{"compound": "HfCpCl3 adsorbed on Hf/N-terminated HfN(100)", "method": "r2SCAN+rVV10//rev-vdW-DF2", "remark": "the same calculation in rev-vdW-DF2 missed its lab check", "adsorption energy (negative if bound) [eV]": -4.06, "formation energy (against Hf(s), CH4(g), HCl(g) and H2(g)) [eV]": -3.26}